First-principles data

At the DFT-r2SCAN level, CsUP3O11 (P21/c) shows a C46 of 1.7 GPa.
At the DFT-r2SCAN level, CaLa₂Zn₄Si₄ (Immm) shows a bulk modulus of 80 GPa.
According to DFT-r2SCAN, SrMg2Zn2 (I4/mmm) has a shortest Zn–Zn bond length of 2.55 Å, a first-neighbor distance r(Mg–Zn) of 2.85 Å and a first-neighbor distance r(Sr–Zn) of 3.36 Å.
At the r²SCAN+rVV10 level, Sr₃Zn₂Bi₄ (C2/m) shows an interband ε2 at 0.5 eV of 27, an interband ε2 at 0.75 eV of 24, an interband ε2 at 1 eV of 16, an interband ε2 at 1.25 eV of 11, an interband ε2 at 1.5 eV of 11 and an interband ε2 at 2 eV of 12.
According to DFT-r2SCAN, Sc₄CoPd₂ (R3̄m) (remark: metallic, and in good metals electrons carry most of the heat) has a Pugh ratio (K/G) of 2.30, a longitudinal wave speed cL of 5.09 km/s, a transverse sound velocity of 2.67 km/s, an average sound velocity of 2.98 km/s, a Debye temp. of 332 K and a κL,min of 0.81 W/m-K.
At the r²SCAN+rVV10 level, C₄H₄BrKN₂O₃ (P2₁/c) shows a Bader volume averaged over K sites of 20.2 Å3, a Bader volume averaged over C sites of 5.6 Å3, a Bader volume averaged over O sites of 18.5 Å3, a Bader volume averaged over N sites of 14.3 Å3, a Bader volume averaged over H sites of 4.0 Å3 and a Bader volume averaged over Br sites of 40.5 Å3.
At the DFT-r2SCAN level, KAm(NH2)4 (C2/c) shows an occupation n_3p per K atom of 6.0, a VBM-referenced center of mass of the occupied K 3p partial DOS of -14.31 eV, an occupation n_6d per Am atom of 1.2, a VBM-referenced center of mass of the occupied Am 6d partial DOS of -4.07 eV, an occupation n_5f per Am atom of 6.3 and a VBM-referenced center of mass of the occupied Am 5f partial DOS of -0.79 eV.
At the DFT-r2SCAN level, Eu₂TlIn₃ (P3m1) shows a magnitude of the Eu spin magnetic moment with spin-orbit coupling of 6.86 μB and a total spin magnetic moment with spin-orbit coupling of 13.99 μB per formula unit.
According to r²SCAN+rVV10 shifted to the HSE06 gap, CsRbKSb (P-3m1) has a refractive index at 589 nm (E ⊥ c) of 2.54 and a n (E ∥ c, λ = 589 nm) of 3.23.
According to DFT-r2SCAN, Hf₆Co₂N (P2₁/c) has a formation energy from the elements of -0.6 eV atom⁻¹.
At the DFT-r2SCAN level, La₂YScS₆ (P2₁/c) shows a C46 of 1.7 GPa.
According to DFT-r2SCAN, YAuIn₂ (I4/mmm) has a reflectivity for light of wavelength 450 nm of 65 %, a reflectivity for light of wavelength 550 nm of 70 %, a reflectivity for light of wavelength 633 nm of 73 % and a reflectivity for light of wavelength 650 nm of 74 %.
At the DFT-r2SCAN level, CuAg₂Zn₃ (C2/m) shows a density of states at the Fermi energy of 0.26 per eV per atom.
According to r²SCAN+U, Cs₂CoTeO₆ (C2/m) has an occupation n_5p per Cs atom of 6.0, a VBM-referenced center of mass of the occupied Cs 5p partial DOS of -6.25 eV, an occupation n_3d per Co atom of 7.0, a VBM-referenced center of mass of the occupied Co 3d partial DOS of -3.51 eV, an occupation n_5s per Te atom of 0.7 and a VBM-referenced center of mass of the occupied Te 5s partial DOS of -9.09 eV.
According to DFT-HSE06, Na₂Ca₃PaTe₆ (C2/m) has a calculated direct band gap of 2.51 eV.
According to DFT-r2SCAN, Sn-119 Moessbauer spectrometry of Pd₄Sn₃ (I4/mmm) has an average Mössbauer isomer shift (IS) referenced to CaSnO₃ or SnO₂ of 1.96 mm/s.
According to DFT-r2SCAN, Cs3CuF6 (C2/m) has a mean atomic volume of 20 Å³ per atom.
According to r²SCAN+rVV10, Cs₂IrBrCl₅ (I4mm) has a splitting between the top valence band and the next same-spin band of 0.04 eV.
According to DFT-r2SCAN, Ca₂Ni₂Al (Immm) has a first-neighbor distance r(Ni–Al) of 2.40 Å and a first-neighbor distance r(Ca–Ni) of 3.00 Å.
According to DFT-r2SCAN, Mg₃Ag₄ (I4/mmm) has an interband ε2 at 0.5 eV of 52, an interband ε2 at 0.75 eV of 29, an interband ε2 at 1 eV of 22, an interband ε2 at 1.25 eV of 13, an interband ε2 at 1.5 eV of 7.9 and an interband ε2 at 2 eV of 4.2.
According to DFT-r2SCAN, TiV6Al2 (C2/m) has a net magnetic moment μ of 0.0 μB/atom.
At the r²SCAN+SOC level, Y2WO6 (P212121) shows a valence-band spin splitting of 0.00 meV, a spin splitting of the conduction band of 6 meV and a conduction-band spin-splitting coefficient α of 0.09 eV Å.
According to DFT-r2SCAN, LaYIr₄Si₄ (P4/mmm) has a L* (CIELAB colour) of 72, a CIELAB red-green coordinate a* of 3, a yellowness (b*) of 1 and a chroma C* of 3.
At the DFT-r2SCAN level, PtSi₂ (Fm3̄m) shows a calculated band gap of 0.0 eV.